HSE06 + transition-state theory with r²SCAN prefactors run on oxygen vacancy (V_O) in amorphous InGaZnO₄ quenched at 270 K/ps, 168-atom supercell, sample 6 (remark: a learned potential made the glass; not checked against measurements) finished: log₁₀(D / cm² s⁻¹) at 100 °C for E_F = E_CBM, including trapping at q = 0 = -18.8, log₁₀(D / cm² s⁻¹) at 200 °C for E_F = E_CBM, including trapping at q = 0 = -15.1, log₁₀(D / cm² s⁻¹) at 300 °C for E_F = E_CBM, including trapping at q = 0 = -12.6, log₁₀(D / cm² s⁻¹) at 400 °C for E_F = E_CBM, including trapping at q = 0 = -10.9
r²SCAN + transition-state theory run on V_O in a-In-Ga-Zn-O (In:Ga:Zn = 1:3:2), 168-atom supercell, sample 3 (remark: a learned potential made the glass; not checked against measurements) finished: log10 of the defect diffusion coefficient in cm²/s for charge state +2 at 100 °C = -20.1, log10 of the defect diffusion coefficient in cm²/s for charge state +2 at 200 °C = -16.2, log10 of the defect diffusion coefficient in cm²/s for charge state +2 at 300 °C = -13.8, log10 of the defect diffusion coefficient in cm²/s for charge state +2 at 400 °C = -12.1